First-principles data

Task: estimate the PBE result for Ti substituting for In in InGaAsSb [R3m] (1 in 7) (remark: doubtful: the moment doesn't fit the electron count, so bands are partly filled on this k-mesh).
Answer: total magnetic moment per cell 0.750 Bohr magnetons and largest single-site spin moment (m_max) 0.611 Bohr magnetons

Q: What does r²SCAN give for MoO3-II [P21/m]?
A: The CBM effective mass is 1.07 mₑ.

Q: What does PBE give for the (100) surface of Mg4PdZn [C2/m] (5.1 Å film)?
A: The DOS within ~0.2 eV of EF is 0.500 states/eV per atom.

Q: What does PBEsol give for the V_O (q = 0) defect (next to 4 Cr) in a sheet of Cr3AlO4Cl4 (cell size N_atoms = 24) (remark: doubtful)?
A: The ionisation energy is 5.51 eV.

Q: What does CHGNet 0.3.0 (machine-learned potential) give for a (110) slab of IrCo2Ni [Pmmm, orthorhombic] (slab thickness = 8.4 Å) (remark: not the ground state)?
A: The specific surface energy is 1.45 J m-2.

Q: What does PBE give for the (11-20) surface of ScGaN2 [P3m1] (10.2 Å film)?
A: The average nearest-neighbour interatomic distance is 1.966 Å, the film thickness t from the outermost nuclear positions is 8.694 Å and the shortest interatomic distance d_min is 1.872 Å.

Task: estimate the PBE0@PBE result for a (11-20) slab of ordered Al0.5Ga0.5N [P3m1, trigonal] (slab thickness = 6.3 Å).
Answer: ionisation energy 7.16 eV

Task: estimate the EAM (force field) result for a (0001) slab of WMo2 [P-3m1, trigonal] (slab thickness = 10.9 Å).
Answer: specific surface energy 2.89 J m-2

Task: estimate the PBE result for a (010) slab of TaNbAsP [Imm2, orthorhombic] (slab thickness = 5.2 Å).
Answer: average nearest-neighbour interatomic distance 2.507 Å, film thickness t from the outermost nuclear positions 3.593 Å and shortest interatomic distance d_min 2.450 Å

Task: estimate the PET-OMAD-S (machine-learned potential) result for Ta5Sb3As [Cm].
Answer: atomic volume 19.9 Å^3/atom

Task: estimate the HSE06@PBE result for a two-dimensional (2D) nanosheet of GeBiSbTe4 [R3m, rhombohedral] (number of layers: 1).
Answer: theoretical E_gap 0.67 eV
In the lab, bulk GeBiSbTe4 (trigonal, R-3m) shows a band gap of 0.2 eV.

Task: estimate the LDA result for HfNbN2 [P-3m1, trigonal] (remark: without LO-TO splitting).
Answer: ω_max(Γ) 677 cm^-1

Task: estimate the SevenNet-l3i5 (machine-learned potential) result for MgZn2HgTe4 [I-42m, tetragonal].
Answer: enthalpy of formation -0.49 eV atom⁻¹

Task: estimate the rVV10 result for a sheet of BN [P-6m2] (3 layers).
Answer: ionisation energy 5.83 eV

Q: What does optB86b-vdW give for fluorite-type PtAl2 [Fm-3m, cubic]?
A: The DOS within ~0.2 eV of EF is 0.395 states/eV per atom and the average band velocity magnitude at EF is 9.867 10⁵ m/s.

Q: What does SCAN give for Zn substituting for Pd in TiPdAlAs [Pmn21] (25% Zn)?
A: The DOS within ~0.4 eV of EF is 0.632 states/eV per atom.